Computed values

## (10-10)-oriented wurtzite InSb surface, 16.2 Å thin film
DFT-PBE results
specific surface energy: 0.31 J m-2

## (10-10)-oriented ReTiSi surface (space group P-62m), 19.5 Å thin film
DFT (r2SCAN) results
remark: doubtful: it includes the strain energy of another functional's geometry
specific surface energy: 2.98 J m-2

## TiMo (space group Cmmm), (100) surface, 4.8 Å film
PBE+rVV10L results
remark: doubtful: it includes the strain energy of another functional's geometry
specific surface energy: 2.70 J m-2

## (111)-oriented Mn3Ge surface (space group Pm-3m), 8.3 Å thin film
DFT-PBEsol results
specific surface energy: 2.15 J m-2